Al2SbAs [P-4m2], Ru on Al's site, an ordered alloy | DD-RSH-CAM (remark: spin-orbit coupling matters here, and is left out; less sure for a partly filled d or f shell) | transition level above valence band (+1/0) 0.33 eV | transition level below conduction band (+1/0) 1.09 eV | transition level above valence band (0/-1) 1.06 eV | transition level below conduction band (0/-1) 0.36 eV
Ga7AlAs8 [F-43m], Ba on Al's site, an ordered alloy | hybrid DFT (HSE06) (remark: spin-orbit coupling matters here, and is left out; not checked against measurements) | transition level above valence band (+1/0) 0.22 eV | transition level below conduction band (+1/0) 1.27 eV | transition level above valence band (0/-1) 0.73 eV | transition level below conduction band (0/-1) 0.76 eV
Zn4SeS3 [P-43m], C on Se's site, an ordered alloy | hybrid DFT (HSE06) (remark: the host's gap may be too narrow) | transition level above valence band (-1/-2) 1.77 eV | transition level below conduction band (-1/-2) 1.26 eV
monoclinic hafnium(IV) oxide, scandium at the hafnium position paired with a vacant oxygen site (Sc_{Hf}–Va_{O}), 3-fold Hf-coordinated O site, mean distance 2.08 Å, total magnetic moment 1 μB for q = 0 and 0 μB for q = -1, metastable configuration for q = -1 | DD-r2SCAN | transition level above valence band (0/-1) 5.11 eV | transition level below conduction band (0/-1) 1.47 eV
gallium mononitride, boron at the gallium position paired with indium at the gallium position (B_{Ga}–In_{Ga}), ground-state configuration in each charge state | DD-r2SCAN (remark: not checked against measurements) | transition level above valence band (+1/0) 0.40 eV | pressure coefficient of the transition level's height above the valence band (+1/0) -43 meV/GPa | pressure coefficient of the transition level's depth below the conduction band (+1/0) 81 meV/GPa
Dy2O3 [Ia-3], Ce on Dy's site, on the 8a site with 6 O neighbours at a mean 2.28 Å | DD-RSH-CAM (remark: less sure for a partly filled d or f shell; the host's gap may be too wide; not checked against measurements) | transition level above valence band (+1/0) 4.21 eV | transition level below conduction band (+1/0) 2.51 eV | transition level above valence band (0/-1) 6.31 eV | transition level below conduction band (0/-1) 0.42 eV
tetragonal barium metatitanate [P4mm], copper at the titanium position (Cu_{Ti}) | DD-RSH-CAM (remark: the perfect host is probably unstable at 0 K; not converged with the cell's size; less sure for a partly filled d or f shell; set by a bond between the host's own atoms, which hardly bind the guest; this method missed its lab check) | transition level above valence band (+1/0) 0.92 eV | transition level below conduction band (+1/0) 3.39 eV
cuprite (red copper oxide), sodium at the copper position paired with the hydrogen interstitial (Na_{Cu}–Hᵢ), ground-state configuration in each charge state | hybrid DFT (HSE06) (remark: not checked against measurements) | transition level above valence band (+1/0) 0.93 eV
aluminium nitride, platinum at the aluminum position (Pt_{Al}), net magnetization 2 μB (q = +1), 3 μB (q = 0) | DD-r2SCAN | transition level above valence band (+1/0) 1.96 eV | transition level below conduction band (+1/0) 4.69 eV
AlGaSb₂ [P-4m2], silicon interstitial (Siᵢ), ordered phase of the alloy | G₀W₀@r2SCAN + r2SCAN+rVV10 relaxation energies (remark: a lower state may be missing; spin-orbit coupling matters here, and is left out; not converged with the cell's size; not checked against measurements) | transition level above valence band (+2/0) 0.67 eV | transition level above valence band (0/-1) 1.08 eV
4H-carborundum [P6₃mc], boron at the silicon position paired with magnesium at the silicon position (B_{Si}–Mg_{Si}), ground-state configuration in each charge state | DD-r2SCAN (remark: the spin is unsure; not checked against measurements) | transition level above valence band (0/-1) 0.80 eV | pressure coefficient of the transition level's height above the valence band (0/-1) 1 meV/GPa | pressure coefficient of the transition level's depth below the conduction band (0/-1) 2 meV/GPa
free-standing single layer of 1T-HfS₂ with one adsorbed tin atom | dielectric-dependent range-separated hybrid r2SCAN (remark: such values missed their lab check) | transition level above valence band (+2/+1) 1.93 eV | transition level below conduction band (+2/+1) 1.12 eV | transition level relative to the vacuum level (+2/+1) -5.56 eV | transition level above valence band (+1/0) 2.30 eV | transition level below conduction band (+1/0) 0.75 eV | transition level relative to the vacuum level (+1/0) -5.19 eV
cubic La2O3 [Ia-3], interstitial Ti | DD-RSH-CAM (remark: a lower state may be missing; less sure for a partly filled d or f shell; r2SCAN misplaces the host's 4f levels; a charge may not be stable; the host's gap may be too wide; this method missed its lab check) | transition level above valence band (+2/+1) 5.11 eV | transition level below conduction band (+2/+1) 1.11 eV | transition level above valence band (+1/0) 5.34 eV | transition level below conduction band (+1/0) 0.88 eV
ZrSiO4 [I41/amd], interstitial Ta | r2SCAN with HSE06 band edges (remark: a lower state may be missing; spin-orbit coupling matters here, and is left out; less sure for a partly filled d or f shell; the host's gap may be too narrow) | transition level above valence band (+2/+1) 4.42 eV | transition level below conduction band (+2/+1) 2.03 eV | transition level above valence band (+1/0) 5.00 eV | transition level below conduction band (+1/0) 1.45 eV
α-aluminum(III) oxide [R-3c], carbon at the aluminum position (C_{Al}) | hybrid DFT (HSE06) (remark: the host's gap may be too narrow; this method missed its lab check) | transition level above valence band (0/-1) 5.02 eV | transition level below conduction band (0/-1) 3.10 eV
CdMg₃Te₄ [P-43m], nitrogen interstitial (Nᵢ), ordered phase of the alloy | DD-RSH-CAM (remark: a lower state may be missing; spin-orbit coupling matters here, and is left out; a charge may not be stable; this method missed its lab check) | transition level above valence band (-1/-2) 2.92 eV | transition level below conduction band (-1/-2) 0.44 eV | transition level above valence band (-2/-3) 2.97 eV | transition level below conduction band (-2/-3) 0.38 eV